Simulation summary

Task: estimate the r2SCAN+SOC result for Y<sub>3</sub>SbO<sub>3</sub> (C2/m) (remark: The undoped crystal's own electrons and holes change the coefficient by 10 μV/K or more up to 10¹⁸ per cm³ at 600 K and up to 10¹⁹ at 900 K, and the second set's often at heavier doping and lower temperature too. Those values hang on the gap, and on giving electrons and holes the same relaxation time. r2SCAN usually makes a gap too narrow. HSE06 gives these bands a gap of 0.95 eV).
Answer: Seebeck coefficient α at 600 K without doping 547 μV/K and Seebeck coefficient α at 900 K without doping 397 μV/K